{"formula": "α-quartz silicon dioxide", "case": "Li(i)–N(O) complex, charge -1, spin 1/2, about C1 symmetry, nucleus: O with 2 Si at 1.60 to 1.66 Å, 1.66 Å from the atom with the most spin", "xc": "HSE06", "remark": "this charge is never the stable one", "l = 1 component of the spin population in the atom's PAW sphere [electrons]": 0.013}
{"formula": "bare TiN(100)", "case": "intact adsorbed H2Se, coverage 0.86 per nm²", "xc": "r2SCAN on r2SCAN+rVV10 geometries", "work function of the adsorbate-covered surface [eV]": 2.50}
{"formula": "gas-phase ligand-exchange reaction SnCl4 + GeH4 → SnHCl3 + GeH3Cl", "xc": "CCSD(T)//ωB97X-D3(BJ)", "remark": "not checked against measurements; its basis overbinds saddles with such heavy atoms, so the barrier is probably too low", "enthalpy of activation at 298 K (singlet pathway, from separated reactants) [kJ mol⁻¹]": 149.8}
{"formula": "reaction Mo(CH3C(CH2)(CH3)N)((CH3)3CN)* → Mo((CH3)3CN)* + CH3C(CH2)(CH3)N* on Si-terminated Mo5Si3(110)", "xc": "r2SCAN+rVV10//rev-vdW-DF2", "remark": "this method puts whole depositions too far uphill", "energy of reaction with all species adsorbed separately [eV]": 0.51}
{"formula": "polar Pca2₁ Hf0.5Zr0.5O2 containing Ca on 6.25% of cation sites together with compensating O-site vacancies on 3.12% of O sites", "case": "Hf15Zr15Ca2O62 SQS (one configuration), (001) film strained biaxially by 0%, collective polarization reversal, o-t-o path", "xc": "PBEsol", "remark": "the same calculation in r2SCAN+rVV10 missed its lab check; real films switch at far lower fields", "homogeneous-switching coercive field from the path's steepest slope, forward [MV/cm]": 8.1, "homogeneous-switching coercive field from the path's steepest slope, backward [MV/cm]": 2.7}
{"formula": "monoclinic ZrO2", "sg": "P21/c", "case": "F on O's site next to Ti on Zr's site, charge 0, spin 1/2, on the O site with 3 Zr at a mean 2.09 Å, about C1 symmetry, nucleus: Ti with 6 O at 2.03 to 2.27 Å and 1 F at 2.14 Å, part of the defect and with the most spin", "xc": "r2SCAN on HSE06 geometries", "remark": "transition-metal guests' couplings missed their lab check; much of the isotropic part may be the PAW potential's error; the orbital term is left out, and may be large; in a test radical the isotropic part was over 25% off the all-electron value", "⁴⁷Ti isotropic hyperfine coupling constant [MHz]": 25.2}
{"formula": "Ga vacancy near the pseudomorphic Al0.25Ga0.75N/GaN(0001) interface", "case": "1.0-Å depth in Al0.25Ga0.75N relative to interface 2, where Al0.25Ga0.75N meets the (000-1) N-face of GaN, 4 bonds to N", "xc": "TASK", "remark": "one site in one model; the defect moves or rebonds away from this site; not converged with the cell's size; the same calculation in HSE06 missed its lab check", "effective correlation energy U_eff at charge state +3 [eV]": 1.02}
{"formula": "a-In-Ga-O (cation ratio In:Ga = 2:1)", "case": "O atom (bonded to 2 In and 2 Ga; 3.95 Å from the defect) at an O vacancy (charge 0; the missing O was bonded to 3 In; nearest metals In at 1.7 Å, In at 2.0 Å, In at 2.2 Å, In at 3.2 Å and In at 3.3 Å)", "xc": "HSE06 on r2SCAN geometries", "remark": "such values missed their lab check; a learned potential made the glass; the sign means little, as η is near 1", "¹⁷O NMR quadrupolar coupling parameter C_Q [MHz]": 2.63}